Simulation summary

## an As vacancy with added 2 F near the interface of Al2O3 on As-terminated GaAs(001), 0.7 Å into the GaAs from interface 1, the upper As-terminated (001) face of GaAs against Al2O3
HISS results
remark: one site in one model; includes a wider rearrangement of the stack; the defect moves or rebonds away from this site; not checked against measurements
passivation energy gain relative to 2 free F atoms (positive = bound), for charge -1 both with and without the added atoms: 11.63 eV
energy gained on binding 2 isolated fluorine atoms, Fermi level at mid-gap of GaAs: 12.27 eV
binding energy relative to 2 atomic F (positive if bound), E_F = E_VBM + E_g of GaAs: 11.63 eV

## an N vacancy with added 2 F near the interface of Al2O3 on GaN(0001), 0.9 Å into the GaN from interface 2, the N face, (000-1), of GaN against Al2O3
HISS results
remark: one site in one model; a lower state of another sort isn't counted; includes a wider rearrangement of the stack; its depth differs with its charge; not checked against measurements
binding energy vs. 2 free F atoms (bound if > 0), Fermi energy at the valence-band maximum of GaN: 6.88 eV

## O vacancy with 2 F atoms added near the interface between Si₄O₅N₂ and Si(001), depth in Si = 0.6 Å, relative to interface 2
r²SCAN results
remark: one site in one model; a nearby site is lower; a lower state of another sort isn't counted; not checked against measurements
passivation energy gain relative to 2 free F atoms (positive = bound), for charge 0 both with and without the added atoms: 9.44 eV
binding energy of 2 F atoms with respect to free atoms, positive for bound, Fermi level at the Si valence-band edge: 9.44 eV
binding energy relative to 2 atomic F (positive if bound), Fermi level at the center of the Si bandgap: 9.44 eV
binding energy of 2 F atoms with respect to free atoms, positive for bound, Fermi level at the Si conduction-band edge: 9.44 eV

## an N vacancy with added 2 F near the interface of Al2O3 on Al0.25Ga0.75N(0001), 1.5 Å into the Al0.25Ga0.75N from interface 1, the Ga face, (0001), of Al0.25Ga0.75N against Al2O3
HSE results
remark: one site in one model; not checked against measurements
passivation energy gain relative to 2 free F atoms (positive = bound), for charge -1 both with and without the added atoms: 9.76 eV